formula, space group, case, method, result
CsBH4S4, "P4/n, No. 85", -, DFT (r2SCAN), theoretical density 2.37 g/cm3; decomposition energy ΔE_d (compound minus competing phases) 5 meV/atom; cohesive energy E_c 3.35 eV per atom
Co2NiSi, F-43m, "double counting: fixed, kelvin: 600", PBEsol+DMFT at 600 K with a fixed double counting, "proportion of states on the magnetic ions at the poorer edge of the DMFT band gap, defined as 0 if the gap is absent or set by a broad band 0.0 %"
YRuO3, Pnma, -, DFT (r2SCAN), theoretical density 6.91 g/cm3; decomposition energy ΔE_d (compound minus competing phases) 73 meV/atom; cohesive energy E_c 6.23 eV per atom
Rb2CuFeCl6, "I4/mmm, No. 139", -, hybrid DFT (HSE06), calculated energy band gap 1.73 eV
Al(N3)3, "R-3, No. 148", -, DD-RSH-CAM, calculated energy band gap 7.45 eV
Na2V2OS2, I4/mmm, -, r²SCAN+rVV10, V/N 16.1 Å³ per atom
V2MoO8, "C2, No. 5", -, DFT (r2SCAN), E_f -2.28 eV per atom
Mn2FeTiO6, "P1, No. 1", -, r²SCAN+U, E_f -2.30 eV per atom
Ba2Gd3H13, "P1, No. 1", -, DFT (PBE), E_f -0.53 eV per atom
Mn2Co6C, "Pm-3m, No. 221", -, DFT (r2SCAN), net spin moment 1.76 μB/atom
Li3NiGa2, "I41/amd, No. 141", -, DFT (r2SCAN), E_f -0.32 eV per atom
SrGaCl, P-3m1, -, r²SCAN+rVV10, theoretical density 3.77 g/cm3; decomposition energy ΔE_d (compound minus competing phases) 95 meV/atom; cohesive energy E_c 3.76 eV per atom; DOS at the Fermi level 0.17 per eV per atom